Simulation summary

formula  space group  system  method  remark  result
a-Y2O3  -  one Ar atom, at one cell's lowest site, centred 2.04 Å from the nearest atom of the undisturbed glass, closest contact Ar to O 2.91 Å  r2SCAN on r2SCAN+rVV10 geometries  not checked against measurements; a learned potential made the glass; bonds of the glass change  solution energy (relative to the free gas, negative if bound) 0.67 eV
Al2O3 on Ga-terminated GaSb(001)  -  O atom (bonded to 3 Al at 1.77 to 1.93 Å; 4.6 Å into the amorphous Al2O3 from the interface) in a stack  HSE06 ΔSCF  atoms' shifts narrowly missed their lab check; one small model of the interface  O 1s core-level shift with respect to the mean binding energy in the a-Al2O3 interior 0.57 eV
amorphous In-Zn oxide (In:Zn = 1:2)  -  O atom (bonded to 1 In and 3 Zn at 1.90 to 2.08 Å), defect-free, quenched sample 6  r2SCAN with semicore states  such values missed their lab check; a learned potential made the glass  ¹⁷O QCC (C_Q) -2.50 MHz
interstitial oxygen near the interface between amorphous HfO2 and the underlying amorphous InGaZn4O7  -  0.1 Å into the amorphous HfO2 from interface 2, bonded to 1 O at charge +2, bonded to 2 Hf + 1 In at charge -2  HISS  one site in one model; the same calculation in HSE06 missed its lab check  effective correlation energy U for defect charge q = +1 0.76 eV
Hf0.5Zr0.5O2 + 12.5 at.% Ga (cation basis), orthorhombic Pbca, antipolar, with 3.12% of O sites empty to balance the dopant charge  -  clamped to the polar phase's (111) plane at +2% biaxial strain, in its own lowest orientation, one quasi-random Hf14Zr14Ga4O62 cell  DFT (LDA)  not checked against measurements; the polar phase is strongly distorted  relative energy with respect to the ferroelectric Pca2_1 film 35.8 meV per formula unit
unpassivated, adsorbate-free Ge(001) surface, 2×1  -  reaction SiH2Cl2(g) → SiHCl2* + H* (dissociative adsorption; SiHCl2 goes to the B atom and H to the Ge atom) at the two atoms of one dimer (bare Ge and bare B), 2.56 nm² cell  rev-vdW-DF2//r2SCAN+rVV10  r2SCAN+rVV10 missed its lab check on barriers; a higher saddle may lie on the way; one fragment hasn't reached its own site; other bonds change too; the saddle covers only a later part of the step; the saddle covers only part of the step  reverse barrier 1.08 eV
reaction AlH2(N(CH3)2)* → AlH(N(CH3)2)* + H* on Al/Cu-terminated θ-CuAl2(101)  -  -  RPBE//rev-vdW-DF2  -  barrier height from the adsorbed reactant to the transition state 0.36 eV; transition-state energy referenced to the vapour-phase reactant -0.69 eV
Si₂O≡Si• defect at the SiO2/Si0.75Ge0.25(001) interface, Si0.75Ge0.25 pseudomorphic to Si  -  0.7 Å into the Si0.75Ge0.25 from interface 2, total charge +1, reaction: Si-F → bare Si + F in a nearby bond  r2SCAN + transition-state theory with a kT/h prefactor  one path at one site in one model; more than one step, with one saddle converged; not checked against measurements  log10 of the reverse rate in s⁻¹ at 125 °C -1.6; log10 of the reverse rate in s⁻¹ at 400 °C 4.5
RhF6* → RhF5* + F* on Rh(111) already carrying 7.9 × 10¹⁴ CO/cm²  -  1.01 nm² cell  harmonic transition-state theory on r2SCAN+rVV10//rev-vdW-DF2  the same calculation in rev-vdW-DF2 missed its lab check on clean surfaces' barriers; the energy of spin polarization is rev-vdW-DF2's; any barrier to entering the layer is left out; the slab's lower magnetic state isn't used; may be too fast, as any rise to the separated fragments isn't counted  log₁₀ of the reaction probability per gas-surface collision at 300 °C, without blocking by the layer 0.0
the reaction Ru(C6H6)(tmm)* → Ru(tmm)* + C6H6* on Ru(0001) precovered with 10.1 H per nm²  -  1.59 nm² cell, tmm: trimethylenemethane  harmonic transition-state theory on RPBE//rev-vdW-DF2  the search may have missed a lower arrangement of the layer; DFT didn't follow the whole path; may be too fast, as any rise to the separated fragments isn't counted; the reactant is unbound in this method, so this means little  log10 of the forward rate coefficient in s⁻¹ at 200 °C 3.8; log10 of the forward rate coefficient in s⁻¹ at 300 °C 5.4; log10 of the forward rate coefficient in s⁻¹ at 400 °C 6.5
InAlP2 (P-4m2) with C on 3.12% of the P sites (6.8×10²⁰ cm⁻³)  -  ordered alloy, periodic array of neutral dopants, at the undoped r2SCAN lattice, no spin-orbit coupling  DFT-r2SCAN  not checked against measurements  VBM shift upon doping, with host-core alignment 0.056 eV; spectral weight retained by the valence band edge 99 %; C-projected weight of the valence-band edge 2.7 %; shift of the conduction band minimum on doping, referenced to the host atomic cores 0.051 eV; Bloch character retained by the conduction band edge 99 %; CBM weight on C 1.2 %
WZ AlN(0001) between (0001)-oriented ruthenium plates with no voltage across them  -  8 cation planes thick, hcp Ru strained to fit the film, abrupt single-domain model, with 2/3 N added for each outermost cation at its top interface, at the bottom electrode  RPBE on r2SCAN+rVV10 geometries  the same calculation in r2SCAN+rVV10 missed its lab check; includes any change in the interface's bonding  Δφ_Bn on switching P from pointing toward the electrode to pointing away from it -0.07 eV
an O vacancy near the interface of SiO2 on the polar faces of 4H-SiC (model 3)  -  0.6 Å into the amorphous SiO2 from interface 2, the C face, (000-1), of 4H-SiC against SiO2, total charge +1, reaction: among the atoms of Si-H-C, a step that breaks C-H and Si-H and forms C-Si and O-H  HSE06 + transition-state theory with a kT/h prefactor  one path at one site in one model; a more direct path may be much lower; the reactants have a lower arrangement; not checked against measurements  log10 k_f (k_f in s⁻¹, ZPE-corrected) at 125 °C 6.2; log10 k_f (k_f in s⁻¹, ZPE-corrected) at 400 °C 9.2
hydroxylated β-Ga2O3(010) (5.8 terminal OH/nm², 5.8 bridging OH/nm²)  -  O atom (in C2H3O2; bonded to C, and to Ga of the surface; one of 2 alike) of the adsorbed product of the step OH* + AcOH → OAc* + H2O, coverage 0.73 per nm²  HSE06 ΔSCF on r2SCAN+rVV10 geometries  its lab check passed, but had no case like this; the product may have lower forms  O 1s core ionization energy (relative to the vacuum level of the surface with no adsorbate, calibrated using one experimental peak) 537.04 eV; O 1s core-level shift with respect to the substrate line 1.29 eV
amorphous multicomponent oxide with In, Ga and Zn cations in a mole ratio of 1:2:1  -  Ga atom (with a share of the trapped electrons; neighbours O at 1.92, 1.92 and 1.99 Å; nearest metal Zn at 2.44 Å; 1.73 Å from the defect) at an O vacancy holding one H (charge -1; as H on metal; the missing O was bonded to 2 In and 1 Ga; nearest metals Zn at 1.6 Å, Ga at 1.7 Å, In at 2.3 Å, In at 2.5 Å and In at 3.7 Å)  LAK ΔSCF on r2SCAN geometries  not checked against measurements; a learned potential made the glass; metals trap two of the electrons, and in HSE06 such forms are almost never as stable as charge +1; without the cell's charged background, about 0.2 eV higher per unit of positive charge  E_B(Ga 2p) − ⟨E_B(Ga 2p, defect-free film)⟩ -0.72 eV
Be on W's site in amorphous W4N  -  mean over sites  DFT-r2SCAN  not checked against measurements; a learned potential made the glass  formation energy of the substitutional atom, bulk Be and W references 0.13 eV
the transition state of the gas-phase ligand exchange Ni(CH2CHCH2)2 + SiH3N(CH3)2 → Ni(CH2CHCH2)(N(CH3)2) + SiH3CH2CHCH2  -  singlet path, step 1 of 2  ωB97X-D3(BJ)  -  Ni–C separation for the bond that undergoes scission in the reaction 2.16 Å; Ni-C Mayer bond order (bond broken by the reaction) 0.85; Si–N separation for the bond that undergoes scission in the reaction 2.00 Å; Si-N Mayer bond order (bond broken by the reaction) 0.53; Ni–N separation for the bond created by the reaction 1.93 Å; MBO(Ni–N) for the bond formed during the reaction 0.51
Sr/Si co-doped zinc-blende AlN (8.33% Sr and 8.33% Si, as fractions of cation sites)  -  stress-free, one quasi-random Al40Sr4Si4N48 cell  DFT (LDA)  not checked against measurements  ΔE vs. wurtzite (B4) 25.8 meV per formula unit
HfZrO4  Pc, No. 7  W_Hf–Vac_O center, polar orthorhombic phase, Hf and Zr in alternate (001) planes, charge +1, spin 1/2, on the O site with 2 Hf and 2 Zr at a mean 2.19 Å, about C1 symmetry, nucleus: Zr with 6 O at 2.06 to 2.23 Å, 3.41 Å from the atom with the most spin  DD-PBE0 on HSE06 geometries  -  net spin within the atom's Voronoi cell -0.026 electrons
ZrC  Fm-3m  Y on Zr's site  PBEsol on r2SCAN geometries  not checked against measurements  heat of solution of yttrium (references: bulk Y and bulk Zr) 1.82 eV
reaction Ir(Me-amd)(CO)2* → Ir(CO)2* + Me-amd* on Ir(111) precovered with 15.5 Zn per nm²  -  1.61 nm² cell, Me-amd: N,N'-dimethylacetamidinate  harmonic transition-state theory on r2SCAN+rVV10//rev-vdW-DF2  the same calculation in rev-vdW-DF2 missed its lab check on clean surfaces' barriers; DFT didn't follow the whole path; may be too fast, as any rise to the separated fragments isn't counted  log10 of the forward rate coefficient in s⁻¹ at 200 °C 9.0; log10 of the forward rate coefficient in s⁻¹ at 300 °C 9.7; log10 of the forward rate coefficient in s⁻¹ at 400 °C 10.1; log₁₀ of the surface reaction probability per collision from the gas phase at 300 °C 0.0
gas-phase dissociative electron attachment e⁻ + Ni(CO)2(NCMe) → Ni(CO)(NCMe)⁻ (rearranged) + CO  -  NCMe: acetonitrile  PBE0-D3(BJ)//ωB97X-D3(BJ)  not checked against measurements; the double hybrid and the other functionals disagree  0 K thermochemical limit for the reaction 0.76 eV
encounter complex in the gas-phase protolytic reaction of Al(CH3)2Cl with CH3CH2OH yielding Al(CH3CH2O)(CH3)Cl and CH4  -  singlet  r2SCAN-D4//ωB97X-D3(BJ)  not checked against measurements  H − H(separated reactants) at 298 K -100.8 kJ mol⁻¹
NbP  I41md  free-standing 0.67 nm thick (100) film, 4 atomic layers, with 2.6 O atoms/nm² adsorbed in an ordered layer on the top face, 300 K, current along [010]  PBEsol + non-self-consistent spin-orbit coupling on rescaled r2SCAN geometries  not checked against measurements; functionals differ widely on its moments  ballistic electrical conductance per unit width with a rigid -0.2 eV shift of the Fermi level 3.32 G₀/nm; ballistic electrical conductance per unit width with a rigid -0.1 eV shift of the Fermi level 2.67 G₀/nm; ballistic electrical conductance per unit width with a rigid +0.1 eV shift of the Fermi level 2.86 G₀/nm; ballistic electrical conductance per unit width with a rigid +0.2 eV shift of the Fermi level 3.13 G₀/nm
4H-SiC  -  P_Si–Vac_Si center, in its lowest form at each charge  DFT-HSE06  the spin is unsure; not checked against measurements  relaxation volume ΔV_rel of the 0 charge state -0.3 Å3; strain derivative of the formation energy in charge state 0 under tensile biaxial strain in the (001) plane 15 meV/%; strain derivative of the defect formation energy for uniaxial stress along [100] (tensile strain positive), charge state 0, minimum over defect orientations 1 meV/%; dE_f/dε for uniaxial stress ∥ [100] (ε > 0 in tension, q = 0, max. over orientations) 8 meV/%
the aqueous cleavage of the Si-N bond of SiF3-NHSiH3 (a cluster model of silicon nitride) by water  -  4 further explicit waters, in pure water, associative path  PBE0-D3(BJ)/SMD//B3LYP-D4  this method missed its lab check  Gibbs free energy of association of the separated reactants into the reactant complex at 25 °C 25.2 kJ mol⁻¹; Gibbs free energy at 25 °C of adduct intermediate Int1 referenced to the infinitely separated reactants 9.3 kJ mol⁻¹; relative free energy at 25 °C of the adduct formed as the second intermediate, with the sum of the isolated reactants set to zero 5.9 kJ mol⁻¹; G_rel of the 3rd TS (H transfer, T = 25 °C, zero at separated reactants) 5.6 kJ mol⁻¹; ΔG(INT3, adduct) vs. separated reactants at 25 °C -8.5 kJ mol⁻¹; free energy of the product complex with respect to the isolated reactants at 25 °C -39.9 kJ mol⁻¹
INT2 for cleavage of the Si-O bond of the SiO2 model cluster Si(OSiH3)F2-OSiH3 by F⁻ in aqueous solution  -  1 further explicit water, etchant at 1 mol/L, associative path; at this point: adduct  ωB97M-V/SMD//B3LYP-D4  -  Wiberg bond order (WBO) of the silicon–oxygen bond to the leaving group 0.58; IAO net charge q(Si) of the central atom 1.94 e; net atomic charge of the leaving O from IAO population analysis -1.03 e
transition state of the gas-phase silylation Ni(tmeda)Cl2 + SiH2Cl2 → Ni(SiHCl2)(tmeda)Cl + HCl  -  singlet path; tmeda: tetramethylethylenediamine  ωB97X-D3(BJ)  spin-contaminated  bond-forming H···Cl distance 1.75 Å; MBO(H···Cl) for the bond being formed 0.32
amorphous ternary oxide containing indium and gallium in a mole ratio of 1 to 2  -  Ga atom (bonded to 4 O; 3.36 Å from the defect) at interstitial H (charge -1; as H on metal; nearest metals Ga at 1.7 Å, In at 1.9 Å, In at 2.4 Å, Ga at 2.9 Å and Ga at 3.4 Å)  LAK on r2SCAN geometries  such values missed their lab check; a learned potential made the glass; usually not the lowest form at this charge  ⁷¹Ga QCC (C_Q) 22.5 MHz
a-InGaZnO4 (low density, 5.53 g/cc)  -  O atom (neighbours In at 2.15 Å (which has 5 O), In at 2.21 Å (5 O), In at 2.28 Å (5 O), In at 2.28 Å (5 O)), defect-free, quenched sample 8, 1 eV broadening, energy scale calibrated to ZnO's measured peak  LAK with a full core hole on r2SCAN geometries  not checked against measurements; a learned potential made the glass  oxygen K-edge photoabsorption cross section at peak 1 of 3 0.86 Mb; O K-edge XAS peak cross-section (peak 2 of 3) 0.75 Mb; oxygen K-edge X-ray absorption cross section at peak 3 of 3 0.48 Mb
the gas-phase protolysis SiBr3Cl + HCl → SiBr2Cl2 + HBr  -  -  ωB97X-D3(BJ)  -  activation entropy at 298 K and 1 bar relative to the separated reactants on the singlet surface -142.5 J/(mol K); vibrational zero-point component of Δ‡H on the singlet PES referenced to the separated reactants -1.2 kJ mol⁻¹
diamond cubic Si  Fd-3m  Ga on Si's site next to interstitial Cr, net spin 4 μB at charge +1 and 5 μB at charge 0  DFT-r2SCAN  such barriers missed their lab check, and real ones can be far lower  activation barrier for capture of an electron at charge +1, Marcus model 1.78 eV; non-radiative hole-capture barrier by Marcus theory, starting from charge state 0 0.02 eV